DFT results

Task: estimate the HSE result for KRbSn₂SO₂ (No. 12).
Answer: calculated E_gap 1.21 eV

Task: estimate the HSE12 result for a (112̄0)-oriented TiPd₄Al₃ surface (No. 166) (d_slab = 10.9 Å).
Answer: calculated E_gap 0.00 eV

Q: What does HISS give for Al5NAs4 (Cm)?
A: The calculated E_gap is 1.70 eV.

Q: What does HSE give for the (110) surface of Mg4La5Al (P4/mmm) (8.2 Å film)?
A: The calculated E_gap is 0.00 eV.

Q: What does HSE12s give for SnPt₃S₈ (No. 10)?
A: The calculated E_gap is 1.91 eV.

Q: What does HSE give for indium bismuthide (No. 187)?
A: The calculated E_gap is 0.00 eV.

Q: What does PBE0 give for Al₄Te₅S (No. 8)?
A: The calculated E_gap is 2.87 eV.

Q: What does HSE give for MnBiO₄ (No. 141)?
A: The calculated E_gap is 0.79 eV.

Task: estimate the r²SCAN result for LaFeF₆ (No. 225).
Answer: calculated E_gap 2.77 eV

Q: What does HSE12 give for a (100)-oriented In₂AlAs₃ surface (No. 5) (d_slab = 6.3 Å)?
A: The calculated E_gap is 1.13 eV.

Task: estimate the DFT-LDA result for a (010)-oriented Ag₂Zn₂TeO₆ surface (No. 12) (d_slab = 4.6 Å).
Answer: calculated E_gap 1.05 eV

Task: estimate the HSEsol result for a (010)-oriented MnCoAlB₂ surface (No. 38) (d_slab = 5.8 Å).
Answer: calculated E_gap 0.00 eV

Q: What does HSE give for the (100) surface of potassium trifluoroargentate(II) (No. 62) (d_slab = 9.2 Å)?
A: The calculated E_gap is 0.00 eV.

Q: What does B3LYP give for CsRbInBr₅ (No. 47)?
A: The calculated E_gap is 3.15 eV.

Task: estimate the HISS result for a (001)-oriented Ta₆Cr₅Mn surface (No. 71) (d_slab = 19.4 Å).
Answer: calculated E_gap 0.00 eV

Q: What does GGA-PBEsol give for a (110)-oriented Ir₄PtAl₅ surface (No. 123) (d_slab = 8.3 Å)?
A: The calculated E_gap is 0.00 eV.